Simulation summary

compound  case  theory  remark  O K-edge XANES peak cross-section (only peak) [Mb]
reduced-density amorphous InGaZnO₄ (ρ = 5.24 g cm⁻³)  O atom (neighbours Ga at 1.82 Å (which has 4 O), Zn at 2.01 Å (4 O), Zn at 2.01 Å (4 O), Zn at 2.09 Å (4 O)), defect-free, quenched sample 4, 1 eV broadening, energy scale calibrated to ZnO's measured peak  r2SCAN with half a core hole  not checked against measurements; a learned potential made the glass  1.33